[harmonic transition-state theory on r2SCAN+rVV10//rev-vdW-DF2] reaction IrCp(CO)2* → Ir(cyclo[CCHCHCHCH])(CO)2* + H* on Ir(111) (remark: the same calculation in rev-vdW-DF2 missed its lab check on barriers): lg(k_fwd/s⁻¹) at 200 °C = 7.9, lg(k_fwd/s⁻¹) at 300 °C = 8.9, lg(k_fwd/s⁻¹) at 400 °C = 9.6, log10 of the reverse rate constant in s⁻¹ at 300 °C, per site at unit coverages = 3.5, reactive sticking coefficient at 300 °C (log10) = 0.0
[r2SCAN+rVV10] polar orthorhombic (Pca21) Hf0.75Zr0.25O2 with uncompensated vacancies on 4.69% of the O sites, stress-free, one quasi-random Hf24Zr8O61 cell, single domain, axis 1 the long one and 3 along the polarization as counted from fluorite (remark: not checked against measurements): elastic constant C44 = 92 GPa, elastic constant C55 = 92 GPa, elastic constant C66 = 132 GPa